First-principles data

[r2SCAN+rVV10] monoclinic (P21/c) Hf0.5Zr0.5O2 where Sc occupies 3.12% of the cation sites and H occupies 1.56% of the anion sites, 0 GPa, Zr16Hf15ScO63H quasirandom supercell, single configuration: average AIM (Bader) charge of Sc = 2.11 e, average AIM (Bader) charge of Hf = 2.72 e, average AIM (Bader) charge of Zr = 2.68 e, average AIM (Bader) charge of O = -1.35 e, average AIM (Bader) charge of H = -0.63 e
[r2SCAN+rVV10] antipolar Pbca phase of ZrO2 with Sc and W substituted on 6.25% and 3.12% of the cation sites, respectively, 0 GPa, Zr29Sc2WO64 quasirandom supercell, single configuration: average AIM (Bader) charge of Sc = 2.14 e, average AIM (Bader) charge of Zr = 2.69 e, average AIM (Bader) charge of W = 3.14 e, average AIM (Bader) charge of O = -1.33 e
[r2SCAN+rVV10] charge-compensated Sc-doped tetragonal HfO2 (P42/nmc) with Sc on 6.25% of cation sites and vacancies on 1.56% of O sites, epitaxially strained to the (111) plane of the polar phase at +1% biaxial strain, in its own lowest-energy orientation, single Hf30Sc2O63 SQS (remark: the tetragonal cell is distorted, and is tetragonal only on average): average AIM (Bader) charge of Sc = 2.12 e
[r2SCAN+rVV10] polar orthorhombic (Pca21) HfO2 with Sc on 9.38% of the cation sites and V on 9.38% of the cation sites, 0 GPa, Hf26Sc3V3O64 quasirandom supercell, single configuration: average AIM (Bader) charge of Sc = 2.13 e, average AIM (Bader) charge of Hf = 2.73 e, average AIM (Bader) charge of V = 2.36 e, average AIM (Bader) charge of O = -1.32 e
[r2SCAN+rVV10] tetragonal (P42/nmc) HfO2 with Sc on 6.25% of the cation sites and V on 6.25% of the cation sites, stress-free, one quasi-random Hf28Sc2V2O64 cell (remark: the tetragonal cell is distorted, and is tetragonal only on average): average AIM (Bader) charge of Sc = 2.14 e, average AIM (Bader) charge of Hf = 2.74 e, average AIM (Bader) charge of V = 2.33 e, average AIM (Bader) charge of O = -1.34 e